{"compound": "AgZnGaS₃", "space_group": "Cm, #8", "method": "DFT-r2SCAN", "remark": "signs depend on the cell's orientation", "SHG coefficient d11 [pm/V]": -24.0, "SHG coefficient d33 [pm/V]": 19.4, "SHG coefficient d13 [pm/V]": 12.7, "SHG coefficient d31 [pm/V]": 8.51, "SHG coefficient d32 [pm/V]": 1.15, "SHG coefficient d12 [pm/V]": -0.79}
{"compound": "barium hexafluoroarsenate", "space_group": "P1, #1", "method": "DFT-r2SCAN", "remark": "signs depend on the cell's orientation", "SHG coefficient d13 [pm/V]": -0.01, "SHG coefficient d11 [pm/V]": -0.01, "SHG coefficient d31 [pm/V]": -0.01, "SHG coefficient d12 [pm/V]": 0.00}
{"compound": "MgHgSe₂", "space_group": "Pmn2₁, #31", "method": "DFT-r2SCAN", "remark": "signs depend on the cell's orientation", "SHG coefficient d33 [pm/V]": 46.2, "SHG coefficient d31 [pm/V]": -24.6, "SHG coefficient d32 [pm/V]": -15.9}
{"compound": "Rb₂Al₂Si₃O₁₀", "space_group": "Fdd2, #43", "method": "DFT-r2SCAN", "remark": "signs depend on the cell's orientation", "SHG coefficient d33 [pm/V]": -0.12, "SHG coefficient d31 [pm/V]": 0.08, "SHG coefficient d32 [pm/V]": -0.02}
{"compound": "LaTaN₃", "space_group": "Cm, #8", "method": "DFT-r2SCAN", "remark": "signs depend on the cell's orientation", "SHG coefficient d11 [pm/V]": -34.3, "SHG coefficient d31 [pm/V]": -24.6, "SHG coefficient d12 [pm/V]": -23.9, "SHG coefficient d13 [pm/V]": -23.7, "SHG coefficient d32 [pm/V]": -7.33, "SHG coefficient d33 [pm/V]": -7.06}
{"compound": "LaVN₃", "space_group": "P1, #1", "method": "DFT-r2SCAN", "remark": "signs depend on the cell's orientation", "SHG coefficient d14 [pm/V]": 14.0, "SHG coefficient d12 [pm/V]": 13.2, "SHG coefficient d22 [pm/V]": -12.9, "SHG coefficient d23 [pm/V]": 5.44}
{"compound": "IrPS", "space_group": "P2₁3, #198", "method": "DFT-r2SCAN", "remark": "signs depend on the cell's orientation", "SHG coefficient d14 [pm/V]": -1.81}
{"compound": "zinc germanium nitride", "space_group": "I4̄2d, #122", "method": "DFT-r2SCAN", "remark": "signs depend on the cell's orientation", "SHG coefficient d14 [pm/V]": 5.55}
{"compound": "Mg₂CdTeSe₂", "space_group": "Cmc2₁, #36", "method": "DFT-r2SCAN", "remark": "signs depend on the cell's orientation", "SHG coefficient d33 [pm/V]": 11.9, "SHG coefficient d31 [pm/V]": -5.64, "SHG coefficient d32 [pm/V]": -5.59}
{"compound": "BaBi(SeO₃)₂Cl", "space_group": "Cmc2₁, #36", "method": "DFT-r2SCAN", "remark": "signs depend on the cell's orientation", "SHG coefficient d33 [pm/V]": 6.56, "SHG coefficient d32 [pm/V]": -1.87, "SHG coefficient d31 [pm/V]": -1.64}
{"compound": "BaSr₃Bi₂O", "space_group": "I4mm, #107", "method": "DFT-r2SCAN", "remark": "signs depend on the cell's orientation", "SHG coefficient d31 [pm/V]": 16.7, "SHG coefficient d33 [pm/V]": -14.8}
{"compound": "half-Heusler HfPdSn", "space_group": "F-43m", "method": "DFT-r2SCAN", "remark": "signs depend on the cell's orientation", "SHG coefficient d14 [pm/V]": -126}
{"compound": "AgZnAsO4", "space_group": "I-4", "method": "DFT-r2SCAN", "remark": "signs depend on the cell's orientation", "SHG coefficient d14 [pm/V]": 2.25, "SHG coefficient d31 [pm/V]": 1.44}
{"compound": "lanthanum gallogermanate", "space_group": "P321, #150", "method": "DFT-r2SCAN", "remark": "signs depend on the cell's orientation", "SHG coefficient d11 [pm/V]": -2.36}
{"compound": "MgBeTe₂", "space_group": "I4̄2d, #122", "method": "DFT-r2SCAN", "remark": "signs depend on the cell's orientation", "SHG coefficient d14 [pm/V]": 10.5}
{"compound": "Rb₂Ga₂P₂S₉", "space_group": "Pmn2₁, #31", "method": "DFT-r2SCAN", "remark": "signs depend on the cell's orientation", "SHG coefficient d33 [pm/V]": 9.17, "SHG coefficient d31 [pm/V]": -6.45, "SHG coefficient d32 [pm/V]": 3.35}